{"compound": "Ga3Mg", "space_group": "Pm-3m, no. 221", "method": "mBEEF", "volume [Å³/atom]": 18}